- orthorhombic TaMo$_6$ (space group Fmmm, No. 69): WC near-Fermi-level density of states (DOS, window half-width ≈ 0.2 eV) 0.525 states/eV per atom
- trigonal Cs3RbK2P2 (space group P3m1): r2SCAN cell volume per atom 41 Å3/atom
- tetragonal Zr$_2$FePd (space group P4/mmm, No. 123), spin spiral with a rotation angle of 120°: r2SCAN near-Fermi-level density of states (DOS, window half-width ≈ 0.4 eV) 0.933 states/eV per atom
- AtIBr2 (space group Cmc21), at 4 GPa: HSE06+D3(BJ) (remark: doubtful: this method may have relaxed the cell to another structure than the given one) computed smallest direct gap 1.633 eV, directionally averaged hole effective mass (harmonic mean) 1.187 mₑ
- CaPdSe2O6 (space group C2/c): DD-RSH-CAM computed E$_g$ 5.1 eV
- SnTiO3 (space group I4/m): PBEsol directionally averaged hole effective mass (harmonic mean) 0.743 mₑ
- trigonal MoAl$_5$ (space group P321, No. 150): OFR2 (remark: doubtful: it includes the strain energy of another functional's geometry) E$_f$ -0.2 eV per atom
- tetragonal HfCuSiAs (space group P4/nmm, No. 129): SCAN computed E$_g$ 0.0 eV
- tetragonal Pd$_4$CuAgSn$_2$ (space group P4/nmm, No. 129), pressurized to 16 GPa: PBEsol cell volume per atom 15 Å3/atom
- RuIn3 (space group P42/mnm), -2.4% uniaxial strain along [100]: PBEsol cell volume per atom 22 Å3/atom
- tetragonal La$_5$As$_4$Bi (space group I4/mmm, No. 139), ε_[110] = -3%, uniaxial: HSE06 near-Fermi-level density of states (DOS, window half-width ≈ 0.2 eV) 0.044 states/eV per atom
- cubic Ir$_3$Cd$_7$ (space group Im$\bar{3}$m, No. 229): SevenNet-0 (machine-learned potential) cell volume per atom 21 Å3/atom
- triclinic Ag$_5$Sn$_2$ (space group P$\bar{1}$, No. 2), biaxial ε$_∥$ = +1.6%, (010) plane: r2SCAN cell volume per atom 20 Å3/atom
- cubic TaZrAl$_4$ (space group F$\bar{4}$3m, No. 216): PET-OMAD-S (machine-learned potential) B$_0$ 123 GPa
- tetragonal PbSnZnSe$_3$ (space group I4mm, No. 107): r2SCAN E$_f$ -0.5 eV per atom
- hexagonal UPtIn (space group P$\bar{6}$2m, No. 189), biaxial ε$_∥$ = +4.5%, (10$\bar{1}$0) plane: LDA cell volume per atom 21 Å3/atom
- CdHg3Zn4Te8 (space group P3m1): LDA (remark: doubtful: it includes the strain energy of another functional's geometry) E$_f$ -0.2 eV per atom
- NbHgI4 (space group C2/m): r2SCAN+D3(BJ) E$_f$ -0.6 eV per atom
- tetragonal MnAu$_4$Mg$_3$ (space group I4/mmm, No. 139), biaxial ε$_∥$ = +1.5%, (001) plane: PBEsol cell volume per atom 17 Å3/atom
- C26H16 (space group P-1), at 2 GPa: vdW-DF2 frequency of the lowest Γ-point optical mode (negative values denote imaginary frequencies) 53.75 cm-1
- tetragonal Ti$_4$W$_5$ (space group I4/mmm, No. 139): HISS cell volume per atom 16 Å3/atom
- cubic K$_2$VBr$_6$ (space group Fm$\bar{3}$m, No. 225), ferromagnetically ordered: mBEEF near-Fermi-level density of states (DOS, window half-width ≈ 0.4 eV) 0.455 states/eV per atom, degree of spin polarisation around E$_F$ 96.25 %, largest local spin magnetic moment μ$_{spin}$ 1.322 μB
- rhombohedral Mg$_2$LuWO$_6$ (space group R3, No. 146): PBEsol E$_f$ -2.7 eV per atom
- SC16 gallium arsenide, ε_[111] = -1.5%, uniaxial: r2SCAN length of lattice vector a 6.941 angstrom, calculated density 5.746 g/cm3, mean nearest-neighbor separation 2.411 angstrom, distance from arsenic to the closest atom in its first coordination shell 2.406 angstrom, largest As–ligand distance in the first coordination shell 2.511 angstrom, ⟨ε$_⊥$⟩ 0.315 % [expt.: unstrained GaAs (F-43m): density 5.32 g/cm³ (semi-insulating)]